Calculated properties

Task: estimate the r²SCAN ΔSCF on r²SCAN+rVV10 geometries result for a surface Hf atom (bonded to 5 F and 2 O, and to O of the adsorbate; 1.2 Å below the adsorbate-free surface's top heavy atom) beside adsorbed atomic O on fluorinated monoclinic HfO2(-111), with 18.3 F per nm² (coverage 0.76 per nm²) (remark: its lab check passed, but had no case like this; the surface is metastable, as it has a lower form; a bond of the surface opens; less sure for a transition metal in a compound).
Answer: Hf 4f7/2 chemical shift referenced to the substrate's own Hf 4f7/2 line 1.54 eV, Hf 4f7/2 XPS shift due to initial-state effects, measured from the substrate's own peak 1.00 eV and ΔBE_final(Hf 4f7/2) vs. substrate peak 0.54 eV